DFT results

monoclinic ZrO₂ (No. 14), nitrogen atom occupying an oxygen lattice site, 3-coordinate O site, mean O–Zr bond length 2.09 Å, spin-only moments 1 μB (charge 0) and 0 μB (charge -1), charge -1 in a higher-lying local minimum by DFT (r2SCAN) (remark: one charge is never the lowest (negative U); the host also self-traps holes; from an extrapolated curve; such barriers missed their lab check, and real ones can be far lower) => classical hole-capture energy barrier from the crossing of the configuration-coordinate curves, initial charge -1 0.03 eV
Si2N2O (Cmc21), Sb on Si's site, net spin 1 μB at charge -2 and 0 μB at charge -3, in a metastable form at charge -2 by HISS (remark: one charge is never the lowest (negative U); the same atoms are lower as another defect; such barriers missed their lab check, and real ones can be far lower) => electron capture barrier Eb (classical, CCD, initial charge state q = -2) 0.01 eV, Marcus electron-capture barrier, q = -2 0.01 eV